Simulation summary

| Compound | Space group | Case | Method | Principal ¹⁴N hyperfine value (smallest in size) [MHz] | Principal ¹⁴N hyperfine value (middle in size) [MHz] | Principal ¹⁴N hyperfine value (largest in size) [MHz] | Core-polarization part of the isotropic ¹⁴N hyperfine coupling [MHz] |
|---|---|---|---|---|---|---|---|
| wurtzite aluminum nitride | P6$_3$mc | nearest-neighbor Hf$_{Al}$–Zn$_{Al}$ pair, charge +1, spin 1/2, about Cs symmetry, nucleus: N with 3 Al at 1.85 to 1.88 Å and 1 Zn at 1.96 Å, 3.31 Å from the atom with the most spin, mean of 2 alike | HSE06 | -0.72 | -0.78 | 8.63 | -3.02 |